With Boltzmann equation in PET-MAD, on a structure that the potential relaxed and DFT didn't, we obtain for tetragonal Li₂CrO₄ [I4̄] (temperature: 300) an average lattice thermal conductivity at 300 K from the Boltzmann transport equation with a machine-learned potential of 4.74 W m⁻¹ K⁻¹, a largest principal value of the lattice thermal conductivity tensor at 300 K (machine learning interatomic potential, phonon BTE) of 5.11 W m⁻¹ K⁻¹, a MLIP-BTE phonon thermal conductivity at 300 K, minimised over all directions of 4.01 W m⁻¹ K⁻¹, a κ_ph anisotropy ratio (max/min, 300 K, MLFF + BTE) of 1.28, an average lattice thermal conductivity without isotope scattering at 300 K from the Boltzmann transport equation with a machine-learned interatomic potential of 4.78 W m⁻¹ K⁻¹ and an avg. phonon linewidth/frequency (300 K, BTE, ML potential) of 2.6 %.
Calculations on scheelite-type LiScF₄ (temperature: 300) with Boltzmann equation in PET-MAD (on a structure that the potential relaxed and DFT didn't) yield an average lattice thermal conductivity at 300 K from the Boltzmann transport equation with a machine-learned potential of 5.10 W m⁻¹ K⁻¹, a largest principal value of the lattice thermal conductivity tensor at 300 K (machine learning interatomic potential, phonon BTE) of 5.20 W m⁻¹ K⁻¹, a MLIP-BTE phonon thermal conductivity at 300 K, minimised over all directions of 5.10 W m⁻¹ K⁻¹, a κ_ph anisotropy ratio (max/min, 300 K, MLFF + BTE) of 1.03, an average lattice thermal conductivity without isotope scattering at 300 K from the Boltzmann transport equation with a machine-learned interatomic potential of 5.10 W m⁻¹ K⁻¹ and an avg. phonon linewidth/frequency (300 K, BTE, ML potential) of 3.3 %.
Calculations on Li2CaGeO4 [I-42m] (temperature: 300) with Boltzmann equation in PET-MAD (on a structure that the potential relaxed and DFT didn't) yield an average lattice thermal conductivity at 300 K from the Boltzmann transport equation with a machine-learned potential of 8.70 W m⁻¹ K⁻¹, a largest principal value of the lattice thermal conductivity tensor at 300 K (machine learning interatomic potential, phonon BTE) of 10.00 W m⁻¹ K⁻¹, a MLIP-BTE phonon thermal conductivity at 300 K, minimised over all directions of 6.00 W m⁻¹ K⁻¹, a κ_ph anisotropy ratio (max/min, 300 K, MLFF + BTE) of 1.68, an average lattice thermal conductivity without isotope scattering at 300 K from the Boltzmann transport equation with a machine-learned interatomic potential of 8.90 W m⁻¹ K⁻¹ and an avg. phonon linewidth/frequency (300 K, BTE, ML potential) of 1.8 %.
Calculations on trigonal LiTi₂Ni₃Bi₃ [P3m1] (temperature: 300) with Boltzmann equation in PET-OMat (on a structure that the potential relaxed and DFT didn't) yield an average lattice thermal conductivity at 300 K from the Boltzmann transport equation with a machine-learned potential of 7.50 W m⁻¹ K⁻¹, a largest principal value of the lattice thermal conductivity tensor at 300 K (machine learning interatomic potential, phonon BTE) of 8.00 W m⁻¹ K⁻¹, a MLIP-BTE phonon thermal conductivity at 300 K, minimised over all directions of 6.40 W m⁻¹ K⁻¹, a κ_ph anisotropy ratio (max/min, 300 K, MLFF + BTE) of 1.25, an average lattice thermal conductivity without isotope scattering at 300 K from the Boltzmann transport equation with a machine-learned interatomic potential of 7.50 W m⁻¹ K⁻¹ and an avg. phonon linewidth/frequency (300 K, BTE, ML potential) of 1.5 %.
With Boltzmann equation in PET-MAD, on a structure that the potential relaxed and DFT didn't, we obtain for tetragonal AgYF₄ [I4₁/amd] (temperature: 300) an average lattice thermal conductivity at 300 K from the Boltzmann transport equation with a machine-learned potential of 2.53 W m⁻¹ K⁻¹, a largest principal value of the lattice thermal conductivity tensor at 300 K (machine learning interatomic potential, phonon BTE) of 2.63 W m⁻¹ K⁻¹, a MLIP-BTE phonon thermal conductivity at 300 K, minimised over all directions of 2.48 W m⁻¹ K⁻¹, a κ_ph anisotropy ratio (max/min, 300 K, MLFF + BTE) of 1.06, an average lattice thermal conductivity without isotope scattering at 300 K from the Boltzmann transport equation with a machine-learned interatomic potential of 2.53 W m⁻¹ K⁻¹ and an avg. phonon linewidth/frequency (300 K, BTE, ML potential) of 5.9 %.
Calculations on orthorhombic AlWO₄ [Immm] (temperature: 300) with Boltzmann equation in PET-MAD, on a structure that the potential relaxed and DFT didn't yield an average lattice thermal conductivity at 300 K from the Boltzmann transport equation with a machine-learned potential of 20.82 W m⁻¹ K⁻¹, a largest principal value of the lattice thermal conductivity tensor at 300 K (machine learning interatomic potential, phonon BTE) of 27.51 W m⁻¹ K⁻¹, a MLIP-BTE phonon thermal conductivity at 300 K, minimised over all directions of 12.14 W m⁻¹ K⁻¹, a κ_ph anisotropy ratio (max/min, 300 K, MLFF + BTE) of 2.27, an average lattice thermal conductivity without isotope scattering at 300 K from the Boltzmann transport equation with a machine-learned interatomic potential of 20.97 W m⁻¹ K⁻¹ and an avg. phonon linewidth/frequency (300 K, BTE, ML potential) of 1.3 %.
With Boltzmann equation in PET-MAD, on a structure that the potential relaxed and DFT didn't, we obtain for monoclinic Li₂SnO₃ [C2/c] (temperature: 300) an average lattice thermal conductivity at 300 K from the Boltzmann transport equation with a machine-learned potential of 1.93 W m⁻¹ K⁻¹, a largest principal value of the lattice thermal conductivity tensor at 300 K (machine learning interatomic potential, phonon BTE) of 2.16 W m⁻¹ K⁻¹, a MLIP-BTE phonon thermal conductivity at 300 K, minimised over all directions of 1.67 W m⁻¹ K⁻¹, a κ_ph anisotropy ratio (max/min, 300 K, MLFF + BTE) of 1.29, an average lattice thermal conductivity without isotope scattering at 300 K from the Boltzmann transport equation with a machine-learned interatomic potential of 1.94 W m⁻¹ K⁻¹ and an avg. phonon linewidth/frequency (300 K, BTE, ML potential) of 7.8 %.
With Boltzmann equation in PET-MAD, on a structure that the potential relaxed and DFT didn't, we obtain for tetragonal BaZnAsF [P4/nmm] (temperature: 300) an average lattice thermal conductivity at 300 K from the Boltzmann transport equation with a machine-learned potential of 4.03 W m⁻¹ K⁻¹, a largest principal value of the lattice thermal conductivity tensor at 300 K (machine learning interatomic potential, phonon BTE) of 4.76 W m⁻¹ K⁻¹, a MLIP-BTE phonon thermal conductivity at 300 K, minimised over all directions of 2.56 W m⁻¹ K⁻¹, a κ_ph anisotropy ratio (max/min, 300 K, MLFF + BTE) of 1.86, an average lattice thermal conductivity without isotope scattering at 300 K from the Boltzmann transport equation with a machine-learned interatomic potential of 4.05 W m⁻¹ K⁻¹ and an avg. phonon linewidth/frequency (300 K, BTE, ML potential) of 2.3 %.
With Boltzmann equation in PET-OMat (on a structure that the potential relaxed and DFT didn't), we obtain for tetragonal La₂CeO₄Cl₂ [I4/mmm] (temperature: 300) an average lattice thermal conductivity at 300 K from the Boltzmann transport equation with a machine-learned potential of 3.60 W m⁻¹ K⁻¹, a largest principal value of the lattice thermal conductivity tensor at 300 K (machine learning interatomic potential, phonon BTE) of 5.00 W m⁻¹ K⁻¹, a MLIP-BTE phonon thermal conductivity at 300 K, minimised over all directions of 0.90 W m⁻¹ K⁻¹, a κ_ph anisotropy ratio (max/min, 300 K, MLFF + BTE) of 5.85, an average lattice thermal conductivity without isotope scattering at 300 K from the Boltzmann transport equation with a machine-learned interatomic potential of 3.60 W m⁻¹ K⁻¹ and an avg. phonon linewidth/frequency (300 K, BTE, ML potential) of 2.9 %.
Calculations on orthorhombic AgIn₂S₃I [Imm2] (temperature: 300) with Boltzmann equation in PET-MAD, on a structure that the potential relaxed and DFT didn't yield an average lattice thermal conductivity at 300 K from the Boltzmann transport equation with a machine-learned potential of 0.87 W m⁻¹ K⁻¹, an average lattice thermal conductivity without isotope scattering at 300 K from the Boltzmann transport equation with a machine-learned interatomic potential of 0.88 W m⁻¹ K⁻¹, an avg. phonon linewidth/frequency (300 K, BTE, ML potential) of 5.3 %, a relative coherence contribution to the lattice thermal conductivity at 300 K (BTE, machine-learned potential) of 22 %, a 4ph share of the total scattering rate of heat-carrying phonons at 300 K (phonon BTE with an ML potential) of 12 % and a phonon mean free path at 50% cumulative lattice thermal conductivity at 300 K (BTE, machine-learning potential) of 28.5 nm.
With Boltzmann equation in PET-MAD, on a structure that the potential relaxed and DFT didn't, we obtain for monoclinic AcBr₂F [P2₁/m] (temperature: 300) an average lattice thermal conductivity at 300 K from the Boltzmann transport equation with a machine-learned potential of 1.43 W m⁻¹ K⁻¹, a largest principal value of the lattice thermal conductivity tensor at 300 K (machine learning interatomic potential, phonon BTE) of 1.96 W m⁻¹ K⁻¹, a MLIP-BTE phonon thermal conductivity at 300 K, minimised over all directions of 1.00 W m⁻¹ K⁻¹, a κ_ph anisotropy ratio (max/min, 300 K, MLFF + BTE) of 1.96, an average lattice thermal conductivity without isotope scattering at 300 K from the Boltzmann transport equation with a machine-learned interatomic potential of 1.43 W m⁻¹ K⁻¹ and an avg. phonon linewidth/frequency (300 K, BTE, ML potential) of 2.7 %.
With Boltzmann equation in PET-MAD, on a structure that the potential relaxed and DFT didn't, we obtain for rhombohedral K₃Ag₃P₂ [R3̄m] (temperature: 300) an average lattice thermal conductivity at 300 K from the Boltzmann transport equation with a machine-learned potential of 0.74 W m⁻¹ K⁻¹, a largest principal value of the lattice thermal conductivity tensor at 300 K (machine learning interatomic potential, phonon BTE) of 0.77 W m⁻¹ K⁻¹, a MLIP-BTE phonon thermal conductivity at 300 K, minimised over all directions of 0.73 W m⁻¹ K⁻¹, a κ_ph anisotropy ratio (max/min, 300 K, MLFF + BTE) of 1.05, an average lattice thermal conductivity without isotope scattering at 300 K from the Boltzmann transport equation with a machine-learned interatomic potential of 0.74 W m⁻¹ K⁻¹ and an avg. phonon linewidth/frequency (300 K, BTE, ML potential) of 4.6 %.
With Boltzmann equation in PET-MAD (on a structure that the potential relaxed and DFT didn't), we obtain for cubic SrGeO₃ [Pm3̄m] (temperature: 300) an average lattice thermal conductivity at 300 K from the Boltzmann transport equation with a machine-learned potential of 11.40 W m⁻¹ K⁻¹, a largest principal value of the lattice thermal conductivity tensor at 300 K (machine learning interatomic potential, phonon BTE) of 11.40 W m⁻¹ K⁻¹, a MLIP-BTE phonon thermal conductivity at 300 K, minimised over all directions of 11.4 W m⁻¹ K⁻¹, a κ_ph anisotropy ratio (max/min, 300 K, MLFF + BTE) of 1.00, an average lattice thermal conductivity without isotope scattering at 300 K from the Boltzmann transport equation with a machine-learned interatomic potential of 11.50 W m⁻¹ K⁻¹ and an avg. phonon linewidth/frequency (300 K, BTE, ML potential) of 2.7 %.
With Boltzmann equation in PET-OMAD (on a structure that the potential relaxed and DFT didn't), we obtain for tetragonal ZrO₂ [P4₂/mnm] (temperature: 300) an average lattice thermal conductivity at 300 K from the Boltzmann transport equation with a machine-learned potential of 14.40 W m⁻¹ K⁻¹, a largest principal value of the lattice thermal conductivity tensor at 300 K (machine learning interatomic potential, phonon BTE) of 17.90 W m⁻¹ K⁻¹, a MLIP-BTE phonon thermal conductivity at 300 K, minimised over all directions of 12.7 W m⁻¹ K⁻¹, a κ_ph anisotropy ratio (max/min, 300 K, MLFF + BTE) of 1.41, an average lattice thermal conductivity without isotope scattering at 300 K from the Boltzmann transport equation with a machine-learned interatomic potential of 14.60 W m⁻¹ K⁻¹ and an avg. phonon linewidth/frequency (300 K, BTE, ML potential) of 2.5 %. In experiments on ZrO2 (phase not stated), the thermal conductivity is 0.0195 W/(cm K), or 1.95 W/(m K) (ceramic, 298 K).
With Boltzmann equation in PET-MAD, on a structure that the potential relaxed and DFT didn't, we obtain for cubic Rb₂NaSbO₃ [P2₁3] (temperature: 300) an average lattice thermal conductivity at 300 K from the Boltzmann transport equation with a machine-learned potential of 0.74 W m⁻¹ K⁻¹, a largest principal value of the lattice thermal conductivity tensor at 300 K (machine learning interatomic potential, phonon BTE) of 0.74 W m⁻¹ K⁻¹, a MLIP-BTE phonon thermal conductivity at 300 K, minimised over all directions of 0.74 W m⁻¹ K⁻¹, a κ_ph anisotropy ratio (max/min, 300 K, MLFF + BTE) of 1.00, an average lattice thermal conductivity without isotope scattering at 300 K from the Boltzmann transport equation with a machine-learned interatomic potential of 0.74 W m⁻¹ K⁻¹ and an avg. phonon linewidth/frequency (300 K, BTE, ML potential) of 7.0 %.
Calculations on CdI2-type HfSe₂ (temperature: 300) with Boltzmann equation in PET-MAD, on a structure that the potential relaxed and DFT didn't yield an average lattice thermal conductivity at 300 K from the Boltzmann transport equation with a machine-learned potential of 6.11 W m⁻¹ K⁻¹, a largest principal value of the lattice thermal conductivity tensor at 300 K (machine learning interatomic potential, phonon BTE) of 8.77 W m⁻¹ K⁻¹, a MLIP-BTE phonon thermal conductivity at 300 K, minimised over all directions of 0.78 W m⁻¹ K⁻¹, a κ_ph anisotropy ratio (max/min, 300 K, MLFF + BTE) of 11.23, an average lattice thermal conductivity without isotope scattering at 300 K from the Boltzmann transport equation with a machine-learned interatomic potential of 6.17 W m⁻¹ K⁻¹ and an avg. phonon linewidth/frequency (300 K, BTE, ML potential) of 3.4 %.